PbCdZnO₃ (space group P4mm), at p = 3 GPa; r2SCAN; calculated band gap 0.0 eV
V₂Ag₃SbO₆ (space group C2/m); PBE+U; lattice constant a 5.320 Å; lattice constant b 9.206 Å; lattice constant c 7.489 Å; β of the conventional cell 103.6 °